With LAK, we obtain for Hf$_{3}$AlN (Cmcm) (r2SCAN structure, axes a < c < b) a ρ₀λ product along a (constant mean free path approximation) of 8.08 ×10⁻¹⁶ Ω m², a ρλ along the b axis at constant λ of 56.6 ×10⁻¹⁶ Ω m², a resistivity–mean free path product for transport along c, constant-λ approximation of 18.9 ×10⁻¹⁶ Ω m² and a resistivity × mean free path (constant MFP, based on direction-averaged conductivity) of 15.4 ×10⁻¹⁶ Ω m².